L12 HfPt3
functional: rSCAN
mean density of states in a window of roughly ±0.2 eV centred on E_F: 0.070 states/eV per atom